bare Ru(0001), reaction Ti(NMe2)4 → C8H23N4Ti* + H* (by C-H scission; Ti(NMe2)4 = tetrakis(dimethylamido)titanium) at a full inhibitor layer of aniline (bound by aniline → C6H6N* + ½ H2; 1.9 per nm²), less one molecule per cell,, 1.57 nm² cell / r2SCAN+rVV10 / reacting C–H bond distance at the saddle point: 1.48 angstrom / reacting H–Ru bond distance at the saddle point: 1.64 angstrom / reacting C–Ru bond distance at the saddle point: 2.29 angstrom
bare W(110), reaction HfCp2Cl2 → C10H9Cl2Hf* + H* (by C-H scission; HfCp2Cl2 = dichlorobis(cyclopentadienyl)hafnium) at a full inhibitor layer of (dimethylamino)trimethylsilane (bound by SiMe3(NMe2) → SiC5H14N* + ½ H2; 2.0 per nm²), 1.48 nm² cell / r2SCAN+rVV10 (remark: the inhibitors move aside, over an unknown barrier) / reacting C–H bond distance at the saddle point: 1.55 angstrom / reacting H–W bond distance at the saddle point: 1.84 angstrom / reacting C–W bond distance at the saddle point: 2.54 angstrom